r2SCAN+rVV10 gives Cu1 Na3 Se4 Sn1 [No. 14] an electron mass (at 11° from a) of 0.25 m_e, an electron mass (along b) of 0.26 m_e and an electron mass (at 11° from the normal to the ab plane) of 0.29 m_e. r2SCAN+U+rVV10 predicts that KAgCoBr4 [I-4] has a formation energy of -0.92 eV per atom. r2SCAN+U predicts that Ba1 Mn2 O5 Sr1 [No. 123] has a shear modulus of 85.2 GPa, a Young's modulus of 210 GPa, a Poisson ratio of 0.23, a density of 5.82 g/cm³, a hydrostatic bulk modulus of 127 GPa and a universal anisotropy index of 0.41. r²SCAN gives Rh5 Y1 [No. 191] (remark: metallic, and in good metals electrons carry most of the heat) a bulk over shear modulus of 2.44, a longitudinal sound speed of 5.53 km/s, a transverse sound speed of 2.84 km/s, a mean sound speed of 3.18 km/s, a Debye temperature of 371 K and a minimum lattice thermal conductivity of 0.96 W/(m K).